Computed values

With AK13, we obtain for ilmenite-type zinc metagermanate (+2.25% [0001]/[1$\bar{1}$00] shear strain) (remark: doubtful) a directional harmonic mean hole mass ⟨1/m$_{h}$*⟩⁻¹ of 2.332 m₀.